First-principles data

GFN1-xTB (tight binding) predicts that ordered Nb2Se0.5S0.5 in #74 (remark: doubtful: it relaxed to a cell whose proportions differ from the given one's by over 8%) has a D(E) averaged from about 0.4 eV below to about 0.4 eV above E_F of 1.666 states/eV per atom and a ΔH_mix relative to Nb2Se (P4/nmm) and Nb2S (P4/nmm) of -2.852 meV atom⁻¹.
DFT-PBEsol gives Fe7Co in P-6m2 a unit-cell parameter a of 2.428 angstrom, a unit-cell edge length c of 15.39 angstrom, a volumetric mass density of 9.507 g/cm³, an average distance from each atom to its closest neighbor of 2.373 angstrom and a minimum distance between any two atoms of 2.361 angstrom.